## a free-standing (-111) film of 6 cation layers cut from monoclinic (P21/c) HfO2, with 2 H2O taken up on each face, doped with 2 La for Hf and 1 O vacancy per 44 Å² cell, dopants in the second cation layer
PBEsol on r2SCAN+rVV10 geometries results
remark: not checked against measurements
ΔE_sol(La) (hex. La₂O₃ in, monoclinic HfO₂ out): 0.751 eV per La